Simulation summary

zincblende aluminium arsenide [No. 216] by DFT (PBEsol) -> maximum longitudinal piezoelectric stress coefficient 0.06 C/m², largest d33 over all crystal orientations 0.6 pC/N, maximum longitudinal piezoelectric voltage coefficient 5.96 mV m/N, maximum shear-mode piezoelectric charge coefficient 1.1 pC/N, piezoelectric d coefficient for hydrostatic loading 0.0 pC/N, maximum thickness-extensional electromechanical coupling k_t² 0.0 %
CdCa₃Te₄ [No. 215] by r2SCAN meta-GGA -> maximum longitudinal piezoelectric stress coefficient 0.21 C/m², largest d33 over all crystal orientations 14.4 pC/N, maximum longitudinal piezoelectric voltage coefficient 212.3 mV m/N, maximum shear-mode piezoelectric charge coefficient 25.0 pC/N, piezoelectric d coefficient for hydrostatic loading 0.0 pC/N, maximum thickness-extensional electromechanical coupling k_t² 1.8 %
MoMg₃O₆ [No. 146] by r2SCAN+rVV10 -> maximum longitudinal piezoelectric stress coefficient 1.46 C/m², largest d33 over all crystal orientations 9.0 pC/N, maximum longitudinal piezoelectric voltage coefficient 55.4 mV m/N, maximum shear-mode piezoelectric charge coefficient 17.3 pC/N, piezoelectric d coefficient for hydrostatic loading 4.4 pC/N, maximum thickness-extensional electromechanical coupling k_t² 5.2 %
ordered Cd₀.₂Zn₀.₈O [No. 36] by r2SCAN meta-GGA -> maximum longitudinal piezoelectric stress coefficient 1.48 C/m², largest d33 over all crystal orientations 17.6 pC/N, maximum longitudinal piezoelectric voltage coefficient 134.3 mV m/N, maximum shear-mode piezoelectric charge coefficient 23.0 pC/N, piezoelectric d coefficient for hydrostatic loading 1.4 pC/N, maximum thickness-extensional electromechanical coupling k_t² 11.1 %
AlIn₂N₃ [No. 36] by DFT (PBEsol) -> maximum longitudinal piezoelectric stress coefficient 1.36 C/m², largest d33 over all crystal orientations 7.6 pC/N, maximum longitudinal piezoelectric voltage coefficient 59.2 mV m/N, maximum shear-mode piezoelectric charge coefficient 10.0 pC/N, piezoelectric d coefficient for hydrostatic loading 0.6 pC/N, maximum thickness-extensional electromechanical coupling k_t² 5.7 %
Al₂InN₃ [No. 36] by DFT (PBEsol) -> maximum longitudinal piezoelectric stress coefficient 1.49 C/m², largest d33 over all crystal orientations 6.6 pC/N, maximum longitudinal piezoelectric voltage coefficient 56.8 mV m/N, maximum shear-mode piezoelectric charge coefficient 8.4 pC/N, piezoelectric d coefficient for hydrostatic loading 0.6 pC/N, maximum thickness-extensional electromechanical coupling k_t² 6.4 %